First-principles data

## lanthanum yttrium sulfide (LaYS$_{3}$) (space group Pnma, no. 62)
r2SCAN meta-GGA results
low-frequency dielectric constant: 18.7

## strontium nitride chloride (Sr$_{2}$NCl) (space group R$\bar{3}$m, no. 166), electrons in the conduction band
r2SCAN + spin-orbit coupling results
300 K Seebeck coefficient when doped to 1e+18 carriers per cubic centimeter: -526 uV/K
300 K Seebeck coefficient when doped to 1e+19 carriers per cubic centimeter: -330 uV/K
300 K Seebeck coefficient when doped to 1e+20 carriers per cubic centimeter: -148 uV/K
300 K Seebeck coefficient when doped to 1e+21 carriers per cubic centimeter: -40 uV/K

## Bi$_{2}$CaBa$_{2}$ (space group Cmc2$_{1}$, no. 36)
r2SCAN+rVV10 and r2SCAN results
remark: signs depend on the cell's orientation
piezoelectric charge coefficient d15: 3.3 pC/N
piezoelectric charge coefficient d24: -9.3 pC/N
piezoelectric charge coefficient d31: 1.9 pC/N
piezoelectric charge coefficient d32: -13.6 pC/N
piezoelectric charge coefficient d33: 16.4 pC/N

## InPd$_{2}$Y (space group Fm$\bar{3}$m, no. 225)
r2SCAN meta-GGA results
electron-phonon interaction constant λ$_{el}$-ph: 0.62
proportion of the total e-ph coupling strength λ carried by the three lowest-lying branches: 65 %
critical temperature for superconductivity: 1.4 K
superconducting critical temperature T$_{c}$ (anisotropic calculation): 1.4 K
McMillan T$_{c}$: 1.5 K
critical temperature T$_{c}$ estimated with the Allen–Dynes equation: 1.6 K

## ordered InAs$_{0.875}$P$_{0.125}$ (space group F$\bar{4}$3m, no. 216), T = 600 K
r2SCAN+rVV10 results
100 × F$_{cubic}$/F$_{harmonic}$ at classical thermal displacements: 25
percentage contribution of four-phonon processes to the scattering of heat-carrying phonons: 40

## Bi2NiO6 (space group Pnnm)
r2SCAN+U results
mean phonon frequency: 329 cm^-1
Debye temperature θ$_{D}$ from the average phonon frequency: 631 K
largest phonon band gap: 46 cm^-1
E$_{ZPE}$: 61.2 meV atom⁻¹
constant-volume specific heat (Cv, 298 K): 0.311 J g⁻¹ K⁻¹

## Ag$_{5}$PO$_{4}$Te (space group P4/nmm, no. 129)
r2SCAN meta-GGA results
high-frequency relative permittivity: 6.62
ionic dielectric constant: 6.75
refractive index: 2.57
refractive index anisotropy (Δn): 0.250
reflectance in the transparent region below the gap: 0.194
optical polarizability: 28.1 Å³ per formula unit

## MgZnTe2 (space group Pmc21)
r2SCAN meta-GGA results
refractive index for light polarized along the a axis: 2.494
refractive index for polarisation parallel to the b-axis: 2.460
refractive index for light polarized along the c axis: 2.498